Calculated properties

Crystal  System  Theory  Remark  Reaction energy relative to isolated adsorbed species, without coadsorbate interactions [eV]
H abstraction from CH<sub>3</sub>C(CH<sub>2</sub>)CH<sub>2</sub>* by the Ru(10-11) surface to give tmm* + H*  tmm: trimethylenemethane  RPBE//rev-vdW-DF2  not checked against measurements  -0.19